Computed values

* amorphous InGaZnO4 of low density (5.53 g/cm³), O atom (bonded to 1 In and 2 Ga; 3.08 Å from the defect) at an O vacancy holding two H (charge +2; as one H on metal and a hydroxyl; the missing O was bonded to 1 Ga and 2 Zn; nearest metals Ga at 2.1 Å, Zn at 2.2 Å, Zn at 2.5 Å, Zn at 3.3 Å and Ga at 3.9 Å): r²SCAN (remark: such values missed their lab check; a learned potential made the glass) ¹⁷O C_Q 5.53 MHz, ηQ 0.54